Simulation summary

We ran DFT (r2SCAN) on tetragonal Ta$_{6}$WFe (I4/mmm) and found that its net magnetization is 0.0 μ_B/atom. We ran r2SCAN+U+rVV10 on monoclinic K$_{2}$Co$_{2}$Cl$_{7}$ (P2$_{1}$) and found that its net magnetization is 0.0 μ_B/atom. When orthorhombic C$_{6}$H$_{8}$MnN$_{2}$O$_{4}$S (Cmcm) is calculated with r2SCAN+rVV10, the net magnetization is 0.0 μ_B/atom. We ran r2SCAN+rVV10 on monoclinic C$_{4}$H$_{16}$Cl$_{4}$CuN$_{6}$ (C2/c) and found that its net magnetization is 0.0 μ_B/atom. When monoclinic V$_{6}$NS$_{2}$ (C2/m) is calculated with DFT (r2SCAN), the net magnetization is 0.0 μ_B/atom. We ran r2SCAN+U+rVV10 on triclinic TlAg$_{2}$MoCl$_{8}$ (P$\bar{1}$) and found that its net magnetization is 0.0 μ_B/atom. When ScTiCoRh (P4mm) is calculated with DFT (r2SCAN), the net magnetization is 0.2 μ_B/atom. When Ce2BeSiC (P21/m) is calculated with DFT (r2SCAN), the net magnetization is 0.4 μ_B/atom. When trigonal ordered Ta$_{0.75}$Nb$_{0.25}$Mn$_{2}$ (P3m1) is calculated with DFT (r2SCAN), the net magnetization is 0.0 μ_B/atom. We ran r2SCAN+rVV10 on monoclinic Li$_{3}$Pa$_{2}$PuTe$_{6}$ (C2/m) and found that its net magnetization is 0.0 μ_B/atom. We ran r2SCAN+rVV10 on tetragonal BaSr$_{2}$Eu$_{2}$Cl$_{10}$ (I4/mmm) and found that its net magnetization is 0.9 μ_B/atom. We ran DFT (r2SCAN) on monoclinic Mn$_{2}$Pd$_{2}$Au$_{3}$ (C2/m) and found that its net magnetization is 0.0 μ_B/atom. When tetragonal trimanganese silicide (I4/mmm) is calculated with DFT (r2SCAN), the net magnetization is 0.3 μ_B/atom. We ran DFT (r2SCAN) on tetragonal CeMg$_{2}$H$_{7}$ (P4$_{1}$2$_{1}$2) and found that its net magnetization is 0.1 μ_B/atom. When CoReF6 (R-3) is calculated with r2SCAN+U, the net magnetization is 0.0 μ_B/atom. When orthorhombic SrCrZr$_{2}$N$_{4}$ (Cmcm) is calculated with DFT (r2SCAN), the net magnetization is 0.0 μ_B/atom. We ran DFT (r2SCAN) on monoclinic Fe$_{3}$Ni$_{2}$Rh$_{2}$ (C2/m) and found that its net magnetization is 1.8 μ_B/atom. We ran DFT (r2SCAN) on tetragonal LaMnSbO (P4/nmm) and found that its net magnetization is 0.0 μ_B/atom. When K5YbMo4O16 (C2/c) is calculated with DFT (r2SCAN), the net magnetization is 0.0 μ_B/atom. When orthorhombic ZnV$_{3}$O$_{8}$ (Iba2) is calculated with r2SCAN+U, the net magnetization is 0.1 μ_B/atom. We ran DFT (r2SCAN) on rhombohedral ScNb$_{2}$Co$_{9}$ (R$\bar{3}$m) and found that its net magnetization is 1.2 μ_B/atom. When orthorhombic Na$_{2}$InCrF$_{8}$ (Cmmm) is calculated with r2SCAN+U, the net magnetization is 0.2 μ_B/atom. We ran DFT (r2SCAN) on orthorhombic ScHf$_{2}$Co (Cmcm) and found that its net magnetization is 0.1 μ_B/atom. We ran DFT (r2SCAN) on tetragonal TiMnIrGa (I$\bar{4}$m2) and found that its net magnetization is 0.0 μ_B/atom. When orthorhombic EuSi$_{6}$ON$_{8}$ (Imm2) is calculated with DFT (r2SCAN), the net magnetization is 0.4 μ_B/atom. We ran r2SCAN+rVV10 on monoclinic Hf$_{4}$Co$_{2}$Bi$_{5}$ (P2/m) and found that its net magnetization is 0.0 μ_B/atom. When trigonal Rb$_{3}$Na$_{2}$InF$_{9}$ (P$\bar{3}$m1) is calculated with DFT (r2SCAN), the net magnetization is 0.1 μ_B/atom. We ran DFT (r2SCAN) on Sc8IrZn2 (C2/m) and found that its net magnetization is 0.1 μ_B/atom. When PdPaI6 (C2/m) is calculated with r2SCAN+rVV10, the net magnetization is 0.0 μ_B/atom. We ran DFT (r2SCAN) on NaPtUS3 (Cmcm) and found that its net magnetization is 0.0 μ_B/atom. When BaV2(P2O7)2 (C2/c) is calculated with r2SCAN+U, the net magnetization is 0.1 μ_B/atom. When trigonal NaPtPuO$_{6}$ (P$\bar{3}$1c) is calculated with DFT (r2SCAN), the net magnetization is 0.1 μ_B/atom.